Computed values

Task: estimate the GGA-PBE result for L21 Pd₂HfAl.
Answer: energy of formation -0.81 eV/atom

Task: estimate the HSE06, on the structure from r²SCAN result for Ba₃SrTa₂O₉ in P3̄m1, no. 164.
Answer: electronic permittivity in HSE06 3.90

Q: What does r²SCAN+rVV10 give for SrNiF₆ in R3̄m, no. 166?
A: The shear modulus is 34 GPa and the Young's modulus is 88 GPa.

Task: estimate the r²SCAN result for VRhPt in Cmcm, no. 63.
Answer: density 13.92 g/cm³, energy above competing phases 14 meV/atom, cohesive energy 5.80 eV/atom and states at Fermi level 0.76 per eV per atom

Q: What does r²SCAN give for MnAlO₂(OH)₂ in Pm, no. 6?
A: The volume is 8.5 Å³/atom.

Q: What does rev-vdW-DF2 give for NaGe2Cl5 in C2?
A: The volume is 25.6 Å³/atom.

Q: What does r²SCAN give for TiWC₂ in R3m, no. 160?
A: The net moment is 0.00 μB/atom.

Q: What does HSE06 give for MgZr(BO3)2 in R-3?
A: The calculated least direct gap is 6.22 eV and the density is 3.91 g/cm³.

Q: What does GGA-PBEsol give for HgB₂S₄ in I4̄, no. 82 (compare: mixture)?
A: The volume in PBEsol is 16.84 Å³ per atom and the formation energy in PBEsol is -0.345 eV per atom.

Task: estimate the r²SCAN+U result for Li2CoCrO4 in R-3m.
Answer: largest atomic moment 2.38 μB, magnetisation 0.00 T and lead of parallel spins over the best other order -105 meV per magnetic atom

Q: What does r²SCAN give for Na3Ni2SbO6 in Fddd?
A: The largest altermagnetic splitting is 0.21 eV, the mean altermagnetic splitting is 0.025 eV and the lead of the best altermagnetic order over the best other is 4.3 meV per magnetic atom.

Q: What does r²SCAN give for BaCu₂S₄ in P4₂/mnm, no. 136?
A: The calculated band gap is 0.00 eV.

Task: estimate the HSE06 result for InAsF₆ in R3̄, no. 148.
Answer: calculated band gap 4.78 eV

Task: estimate the r²SCAN+U+V (U and V by linear response) result for Rb2MnF5 in P4/mmm (element: Mn).
Answer: largest moment of an atom by r2SCAN+U+V 3.30 μB

Task: estimate the r²SCAN+U fit to orders, Monte Carlo result for Fe2CrO4 in Imma (transition: Curie).
Answer: Curie temperature by the fit to orders 379 K
Measurements on Fe2CrO4 (spinel, Fd-3m) find a Curie temperature of 473 K.

Q: What does HSE06 give for ordered MnSe₀.₅S₀.₅ in Pmmn, no. 59?
A: The calculated least direct gap is 2.05 eV.